| Formula | Method | Structural energy difference relative to the P63/m form [meV per atom] |
|---|---|---|
| willemite-II silicon nitride | SevenNet-0 (machine-learned potential) | 96.07 |